Calculated properties

Crystal  Symmetry  System  Functional  Density of states N(E) averaged over approximately EF ± 0.4 eV [states/eV per atom]
tetragonal ordered CaZn₂In₀.₅Ga₁.₅  P4̄m2, No. 115  Sn_In, on 1 of 4 sublattice sites  DFT (PBEsol)  0.328